DFT results

crystal; symmetry; system; theory; remark; result
NiAs-type ScTe; -; -2% biaxial strain parallel to (11-20); DFT (r2SCAN); -; "DOS within ~0.2 eV of E_F 0.759 states/eV per atom; strain-induced change in total energy 7.785 meV atom⁻¹; half-trace of the in-plane stress tensor (compression negative) -2.320 GPa"
Zr3AuAl3Si2; P-62m; -; HSE12s+SOC; -; DOS within ~0.2 eV of E_F 0.433 states/eV per atom
CuTi3; Fm-3m, No. 225; -; DFT (r2SCAN); doubtful: the cells may be in different spin or electronic states, so their differences needn't come from the stated change; "DOS within ~0.2 eV of E_F 0.815 states/eV per atom; avg. Fermi velocity v_F 2.033 10⁵ m/s"
ordered Sn0.5Ge0.5; P-6m2, No. 187; +0.75% strain applied along the [0001] axis; DFT (PBEsol); -; "DOS within ~0.2 eV of E_F 0.058 states/eV per atom; strain-induced change in total energy 0.556 meV atom⁻¹; uniaxial stress (+ tensile, − compressive) 0.812 GPa"
ordered Ti0.5Zr0.5VSi; I4mm, No. 107; -; N12; -; DOS within ~0.2 eV of E_F 0.605 states/eV per atom
In6Ir; P4/mmm, No. 123; -3% biaxial strain parallel to (001); r2SCAN+D3(BJ); -; "DOS within ~0.2 eV of E_F 0.449 states/eV per atom; half-trace of the in-plane stress tensor (compression negative) -2.849 GPa"
Mo3Nb5; P4/mmm, No. 123; +1% biaxial strain parallel to (100); HISS; -; "DOS within ~0.2 eV of E_F 0.739 states/eV per atom; strain-induced change in total energy 4.660 meV atom⁻¹; half-trace of the in-plane stress tensor (compression negative) 4.206 GPa"
rock-salt ScSe; Fm-3m, No. 225; -; rSCAN; -; "DOS within ~0.2 eV of E_F 0.605 states/eV per atom; avg. Fermi velocity v_F 6.637 10⁵ m/s; relative energy E_rel (reference: P63/mmc structure) 35.93 meV atom⁻¹"
BaMgAu2Al2; P-3m1; -; MGGAC; -; DOS within ~0.2 eV of E_F 0.399 states/eV per atom
CoMoN2; P6_3mc, No. 186; -; PBEsol+SOC; -; "DOS within ~0.2 eV of E_F 0.638 states/eV per atom; maximum atom-resolved spin moment 0.739 Bohr magnetons; max. abs. orbital moment on a single atom 0.045 Bohr magnetons"
Pd2HfGe2; I4/mmm; -; HSE12s; -; DOS within ~0.2 eV of E_F 0.338 states/eV per atom
Cu3Mo4Pt; Fmm2, No. 42; constrained to the Mo4Ir3Pt lattice; DFT (r2SCAN); -; DOS within ~0.2 eV of E_F 0.658 states/eV per atom
Al3HfNi4; P4/mmm, No. 123; -; MS-B86bl; -; DOS within ~0.2 eV of E_F 0.478 states/eV per atom
N3Ta2Ti; Cm, No. 8; -; DFT (LDA); -; DOS within ~0.2 eV of E_F 0.534 states/eV per atom
GaNiZn; Pmmm, No. 47; -; DFT (LDA); -; "DOS within ~0.2 eV of E_F 0.365 states/eV per atom; avg. Fermi velocity v_F 7.300 10⁵ m/s"
Ag3Ni2Ti3; P-62m, No. 189; -; DFT (r2SCAN); -; DOS within ~0.2 eV of E_F 0.735 states/eV per atom
AlCuRu; P4/nmm, No. 129; constrained to the FeCuAl lattice; optB88-vdW; -; DOS within ~0.2 eV of E_F 0.753 states/eV per atom
LaNiAs; I41md; -; rev-vdW-DF2; -; DOS within ~0.2 eV of E_F 0.558 states/eV per atom
Zr2Sn; I4/mcm; -; optB86b-vdW; -; DOS within ~0.2 eV of E_F 0.540 states/eV per atom
Co2LaMgP2; P-3m1, No. 164; -; PBEsol+SOC; -; DOS within ~0.2 eV of E_F 0.594 states/eV per atom
HgZnSn2Bi4; I-4; -; DFT (r2SCAN); -; DOS within ~0.2 eV of E_F 0.095 states/eV per atom
MgTiAuCu; F-43m; on the lattice of MgTiAuAg; DFT (r2SCAN); -; "DOS within ~0.2 eV of E_F 0.600 states/eV per atom; avg. Fermi velocity v_F 3.806 10⁵ m/s; direction-averaged Drude plasma frequency 3.693 eV; bulk resistivity × MFP, directional mean 15.22 10⁻¹⁶ Ω m²"
N4NbW2Zr; Pmm2, No. 25; -; DFT (LDA); -; DOS within ~0.2 eV of E_F 0.301 states/eV per atom
Li2Ta3; I4/mmm, No. 139; -; LDA (VWN); -; DOS within ~0.2 eV of E_F 0.773 states/eV per atom